crystal	case	functional	remark	transition-state Ta–N distance (reacting atoms) [Å]	transition-state Ta–Cu distance (reacting atoms) [Å]	transition-state N–Cu distance (reacting atoms) [Å]
clean Cu(111)	reaction Ta(NMe2)5 → Ta(NMe2)4* + NMe2* (Ta(NMe2)5 = pentakis(dimethylamido)tantalum) at a full inhibitor layer of aniline (bound by aniline → C6H6N* + ½ H2; 5.4 per nm²), 1.48 nm² cell	r²SCAN+rVV10	a surface atom is drawn up, over an unknown barrier; an unconfirmed saddle	4.61	3.71	1.83